First-principles data

substrate-free ZrO₂ film 6 cation layers thick, cut parallel to the (001) plane of the monoclinic P21/c crystal, 2×1 cell with bare faces: 1 Zn substituted for Zr, 1 V_O, 54 Å² cell, dopant layer = 2nd cation layer from the surface by PBEsol on r2SCAN+rVV10 geometries (remark: the same calculation in r2SCAN+rVV10 missed its lab check; the doped film is only metastable with the dopants in the middle) -> segregation energy from the film's middle (negative if favorable) -0.561 eV per Zn